[r2SCAN (VASP)] cubic Ge (space group No. 227), Fe interstitial at the (111) coherent twin boundary, defect charge 0, most favorable bulk site taken as zero (remark: not checked against measurements): E_seg (0.0 Å from the fault midplane, coordinated by 6 Ge) = -0.141 eV, E_seg (0.0 Å from the fault midplane, coordinated by 4 Ge) = 0.185 eV, E_seg (1.7 Å from the fault midplane, coordinated by 6 Ge) = 0.016 eV, E_seg (3.3 Å from the fault midplane, coordinated by 6 Ge) = 0.140 eV, E_seg (6.6 Å from the fault midplane, coordinated by 6 Ge) = 0.163 eV, E_seg (8.2 Å from the fault midplane, coordinated by 6 Ge) = 0.149 eV
[HSE06 on r2SCAN geometries (VASP)] cubic GaP (space group No. 216), aluminum on a gallium site at a coherent twin boundary (CTB) on (111), rotation twin, charge state 0, relative to the same site in the bulk (remark: not checked against measurements): site energy E_site in hexagonal (ABA) stacking at a distance of 1.2 Å from the central plane of the fault in the anion-face direction = 0.000 eV, site energy ΔE in a cubic stacking environment, 2.0 Å from the centre of the planar defect towards the cation-terminated face = -0.008 eV
[PBEsol on rescaled r2SCAN geometries (VASP)] Al (space group Fm-3m), interstitial O at the coherent twin boundary on (111), relative to its lowest site in the bulk (remark: not checked against measurements): E_seg (1.7 Å from the fault midplane, coordinated by 4 Al) = -0.008 eV
[HSE06 on r2SCAN geometries (VASP)] SiC (space group P63mc), S on Si's site at the double Shockley stacking fault (6,2) on (0001), 4H polytype, Zhdanov numbers counted towards the Si face, charge 0, relative to its cubic site in the bulk (remark: not checked against measurements; a lower structure may be missing): E_site (cubic stacking, 0.9 Å from the fault midplane toward the anion face) = -0.082 eV, site energy ΔE in a cubic stacking environment, 1.6 Å from the centre of the planar defect towards the cation-terminated face = -0.089 eV, site energy ΔE in a cubic stacking environment, 4.1 Å from the centre of the planar defect towards the cation-terminated face = -0.101 eV
[PBEsol on rescaled r2SCAN geometries (VASP)] cubic InP (space group No. 216), Zr_In at the ISF on the (111) plane, net charge +1, measured from its energy in the bulk on whichever side of the polar fault is lower in energy (remark: not checked against measurements; uncertain by about 0.005 eV from the potential step across the fault): relative energy of the site with local hexagonal stacking 0.4 Å from the fault midplane on the cation-face side = -0.077 eV, site energy E_site in hexagonal (ABA) stacking at a distance of 3.0 Å from the central plane of the fault in the anion-face direction = -0.041 eV
[r2SCAN+rVV10 on rescaled PBEsol geometries] cubic Cu (space group No. 225), solute element Si at the (111)-oriented free surface, close-packed B step (triangular riser) of the non-reconstructed (332) vicinal face, 11.7 Å terrace width, Si line density 1 per 7.6 Å of step, reference state: Si dopant in a topmost-layer Cu site midway across the terrace (remark: not checked against measurements; sensitive to the k-mesh): E_site (solute replacing Cu at the step edge) = -0.06 eV, site energy E_site of an impurity substituting for an outermost-layer Cu atom at the bottom of the step = 0.28 eV, site energy E_site as an adatom attached to the step edge (bulk reference for the extra host Cu atom) = 0.45 eV, relative energy of the adatom-on-terrace configuration (additional Cu atom taken at the bulk energy per atom) = 1.39 eV
[PBEsol on rescaled r2SCAN geometries (VASP)] cubic AlSb (space group No. 216), Tl_Al at the ISF on the (111) plane, charge state 0, relative to its bulk site (remark: not checked against measurements): relative energy of the site with local hexagonal stacking 0.5 Å from the fault midplane on the cation-face side = -0.010 eV, site energy E_site in hexagonal (ABA) stacking at a distance of 3.1 Å from the central plane of the fault in the anion-face direction = -0.015 eV
[PBEsol on rescaled r2SCAN geometries (VASP)] Si (space group Fd-3m), Tl on Si's site at the coherent twin boundary on (111), charge -1, relative to its site in the bulk (remark: not checked against measurements): relative energy of the site with local hexagonal stacking at a distance of 1.2 Å from the middle of the fault = -0.083 eV, segregation energy in a cubic-stacked layer 2.0 Å from the fault centre = -0.025 eV
[HSE06 on r2SCAN geometries (VASP)] cubic GaAs (space group No. 216), Cu interstitial at a (110) APB, boundary laterally shifted from the ideal geometry, q = +1, referenced to the defect's lowest-energy bulk site (remark: not checked against measurements): site energy at 1.9 Å from the fault center with 3 As and 3 Ga neighbors = -0.045 eV
[PBEsol on rescaled r2SCAN geometries (VASP)] cubic InSb (space group No. 216), C_Sb at the ISF on the (111) plane, net charge -1, measured from its energy in the bulk on whichever side of the polar fault is lower in energy (remark: not checked against measurements; the reference site may not be converged; uncertain by about 0.005 eV from the potential step across the fault): site energy E_site in hexagonal (ABA) stacking at a distance of 0.5 Å from the central plane of the fault in the anion-face direction = 0.055 eV, relative energy of the site with local hexagonal stacking 3.3 Å from the fault midplane on the cation-face side = 0.044 eV, E_site (cubic stacking, 4.3 Å from the fault midplane toward the anion face) = 0.026 eV
[RPBE on rescaled r2SCAN geometries (VASP)] cubic Ag (space group No. 225), Li_Ag at the ISF on the (111) plane, bulk site taken as the zero of energy (remark: not checked against measurements): relative energy of the site with local hexagonal stacking at a distance of 1.2 Å from the middle of the fault = -0.004 eV, segregation energy in a cubic-stacked layer 3.6 Å from the fault centre = 0.000 eV
[HSE06 on r2SCAN geometries (VASP)] GaSb (space group F-43m), interstitial He at the antiphase boundary on (110), charge 0, relative to its lowest site in the bulk (remark: not checked against measurements): site energy at 1.1 Å from the fault center with 3 Ga and 1 Sb neighbors = 0.026 eV, E_seg (3.2 Å from the fault midplane, coordinated by 4 Ga) = -0.012 eV
[PBEsol on rescaled r2SCAN geometries (VASP)] cubic Ru (space group No. 225), Li_Ru at the ISF on the (111) plane, bulk site taken as the zero of energy (remark: not checked against measurements): relative energy of the site with local hexagonal stacking at a distance of 1.1 Å from the middle of the fault = 0.172 eV, segregation energy in a cubic-stacked layer 3.2 Å from the fault centre = -0.001 eV, segregation energy in a cubic-stacked layer 5.4 Å from the fault centre = -0.099 eV
[PBEsol on rescaled r2SCAN geometries (VASP)] cubic InAs (space group No. 216), Sc_In at the ISF on the (111) plane, charge state 0, relative to its bulk site (remark: not checked against measurements): relative energy of the site with local hexagonal stacking 0.4 Å from the fault midplane on the cation-face side = -0.078 eV, site energy E_site in hexagonal (ABA) stacking at a distance of 3.1 Å from the central plane of the fault in the anion-face direction = -0.057 eV
[r2SCAN (VASP)] cubic BAs (space group No. 216), selenium on an arsenic site at a coherent twin boundary (CTB) on (111), rotation-type twin, net charge +1, vs. the equivalent bulk site on whichever side of the polar fault is lower in energy (remark: not checked against measurements; uncertain by about 0.005 eV from the potential step across the fault): relative energy of the site with local hexagonal stacking 1.1 Å from the fault midplane on the cation-face side = 0.014 eV, E_site (cubic stacking, 1.7 Å from the fault midplane toward the anion face) = 0.002 eV, site energy ΔE in a cubic stacking environment, 3.8 Å from the centre of the planar defect towards the cation-terminated face = 0.034 eV, E_site (cubic stacking, 4.5 Å from the fault midplane toward the anion face) = -0.003 eV, site energy ΔE in a cubic stacking environment, 6.6 Å from the centre of the planar defect towards the cation-terminated face = 0.029 eV
[PBEsol on rescaled r2SCAN geometries (VASP)] cubic AlP (space group No. 216), Zn_Al at the ISF on the (111) plane, net charge -1, measured from its energy in the bulk on whichever side of the polar fault is lower in energy (remark: not checked against measurements; uncertain by about 0.005 eV from the potential step across the fault): relative energy of the site with local hexagonal stacking 0.4 Å from the fault midplane on the cation-face side = 0.036 eV, site energy E_site in hexagonal (ABA) stacking at a distance of 2.8 Å from the central plane of the fault in the anion-face direction = 0.001 eV, E_site (cubic stacking, 5.9 Å from the fault midplane toward the anion face) = -0.003 eV
[r2SCAN (VASP)] cubic AlN (space group No. 216), Sn_N at the ISF on the (111) plane, net charge -1, measured from its energy in the bulk on whichever side of the polar fault is lower in energy (remark: not checked against measurements; uncertain by about 0.02 eV from the potential step across the fault): site energy E_site in hexagonal (ABA) stacking at a distance of 0.3 Å from the central plane of the fault in the anion-face direction = 0.602 eV, relative energy of the site with local hexagonal stacking 2.2 Å from the fault midplane on the cation-face side = 0.621 eV, E_site (cubic stacking, 2.8 Å from the fault midplane toward the anion face) = 0.144 eV, site energy ΔE in a cubic stacking environment, 4.7 Å from the centre of the planar defect towards the cation-terminated face = 0.435 eV, site energy ΔE in a cubic stacking environment, 12.3 Å from the centre of the planar defect towards the cation-terminated face = 0.526 eV
[r2SCAN+rVV10 on rescaled PBEsol geometries] cubic Pd (space group No. 225), solute element Cd at the (111)-oriented free surface, non-reconstructed (557) slab, (100)-type close-packed steps, terraces 13.4 Å across, Cd line density 1/(8.2 Å) along the step, vs. Cd substituted for an outermost-layer Pd atom at mid-terrace (remark: not checked against measurements; run without spin, though the metal is nearly magnetic): E_site (solute replacing Pd at the step edge) = -0.08 eV, site energy E_site of an impurity substituting for an outermost-layer Pd atom at the bottom of the step = 0.13 eV, site energy E_site as an adatom attached to the step edge (bulk reference for the extra host Pd atom) = 0.11 eV, relative energy of the adatom-on-terrace configuration (additional Pd atom taken at the bulk energy per atom) = 0.84 eV